DFT results

| compound | space group | system | theory | electron affinity (EA) [eV] |
|---|---|---|---|---|
| ordered Hf₀.₄Zr₀.₆S₁.₄Se₀.₆ | - | vanadium-for-hafnium substitution (next to 2 S and 4 Se) in a sheet, 1 in 4 | HSE | 5.58 |
| MgHg2Te3 | Imm2 | (010) surface, 13.8 Å film | HSE | 4.20 |
| Pb₂SnS₃ (110) surface | Pmmn, no. 59 | 11.7 Å film | r²SCAN | 3.42 |
| AlP (001) surface | P4₂/mnm, no. 136 | 3.9 Å film | TASK | 2.84 |